Calculated properties

At the r²SCAN molecular dynamics level, one impact of a neutral 15 eV Ar atom on GaN(0001) with an Cl to top-Ga ratio of 3:4 (perpendicular impact 0.1 Å from the topmost atom (Cl), trajectory 0.13 Å from Cl at +2.1 Å relative to the top and 0.40 Å from Ga at the top, substrate T = 0 K) (remark: not checked against measurements; one trajectory, not a mean) shows a count of broken slab bonds among the remaining atoms after relaxation of 6 and a count of newly formed bonds among the remaining slab atoms after relaxation of 6.
At the r²SCAN+rVV10 level, vacancy-compensated Ba-doped Hf₀.₅Zr₀.₅O₂ in the antipolar Pbca structure, 3.12% Ba on cation sites, 1.56% V_O on O sites (epitaxial constraint: polar phase (111), biaxial strain -1%, orientation of lowest energy for this phase, 1 SQS, Zr₁₆Hf₁₅BaO₆₃) (remark: not checked against measurements) shows a calculated VBM–CBM gap (counting any defect levels) of 4.44 eV.
At the HSE06 hybrid DFT level, cobalt at the tin position (CoSn) in rutile SnO₂ (charge +1, spin 1, about C2v symmetry, nucleus: Sn with 6 O at 2.03 to 2.28 Å, 3.92 Å from the atom with the most spin, mean of 2 alike) (remark: the ground state is unsure; the isotropic part lacks core polarization) shows a smallest-magnitude principal value of the ¹¹⁹Sn hyperfine tensor of 32.7 MHz, an intermediate-magnitude principal value of the ¹¹⁹Sn hyperfine tensor of 34.9 MHz and a principal ¹¹⁹Sn hyperfine coupling constant of largest magnitude of 41.0 MHz.
At the r²SCAN on r²SCAN+rVV10 geometries level, a C atom (in a molecule with no bond to the surface; bonded to 2 H and 2 C) of intact adsorbed Si(nPr)(OMe)3 on α-cristobalite SiO₂(101) with 4.9 Q³ silanols/nm² (0.61 nm⁻² coverage) shows a Bader charge on C in the ground state of 0.07 e, a QTAIM charge of C in the presence of the core hole, including the hole's charge of -1.07 e and a Bader electrons gained by the adsorbate upon core-hole creation (overestimates the charge transfer) of 0.05.
At the r2SCAN meta-GGA level, near-interfacial O_i defect in an a-SiO₂/a-InGaZnO₄ stack (4.7 Å deep in amorphous InGaZnO₄ measured from interface 1, +2 state with 1 Ga, 1 In and 1 O neighbours, -2 state with 2 Ga and 2 In neighbours) (remark: one site in one model; includes a wider rearrangement of the stack; the defect moves or rebonds away from this site; not converged with the cell's size; its depth differs with its charge; the same calculation in HSE06 missed its lab check) shows an effective correlation energy U for defect charge q = 0 of 1.21 eV.
According to LAK on r²SCAN geometries, a Ga atom (bonded to 6 O; to 5 O without the defect; 2.45 Å from the defect) at interstitial H (charge +1; as a hydroxyl; nearest metals Ga at 2.4 Å, In at 2.6 Å, In at 2.7 Å, Zn at 2.8 Å and In at 3.0 Å) in amorphous 3:1:1 indium-gallium-zinc oxide (remark: such values missed their lab check; a learned potential made the glass) has a NQCC C_Q for Ga-71 of -19.5 MHz.
According to HSE06 on r²SCAN geometries, a 3C-SiC crystal (F-43m) with 1.5×10²¹ magnesium atoms per cubic centimeter incorporated on 3.12% of its carbon sites (regular array of uncharged dopant atoms, r2SCAN-optimized cell of the undoped host, site point group 3m, spin-orbit effects omitted) (remark: not checked against measurements; another form is close in energy, and other methods may prefer it) has a doping-induced shift of the lowest VBM-derived level of -0.182 eV, a spectral weight of the lowest VBM-derived level of 79 %, a shift caused by doping in the second lowest of the levels split from the top of the valence band of 1.629 eV and a weight of the second-lowest split VBM level in the spectral function of 10 %.
At the HSE06 hybrid DFT level, a defect pair of hydrogen at an interstitial site and scandium at the hafnium position (Hᵢ–Sc_Hf) in orthorhombic HfO₂ in Pca2₁, #29 (charge -1, spin 1/2, about C1 symmetry, nucleus: O with 4 Hf at 2.11 to 2.27 Å, 2.7 Å from the atom with the most spin) (remark: this charge is never the stable one; the electron may be partly the host's own) shows a principal component of A(¹⁷O) with the smallest absolute value of -14.5 MHz, a ¹⁷O principal hyperfine coupling constant (middle by magnitude) of -14.8 MHz, an oxygen-17 hyperfine interaction tensor eigenvalue farthest from zero of -39.0 MHz and a core-polarisation term of the isotropic ¹⁷O HFCC of 5.84 MHz.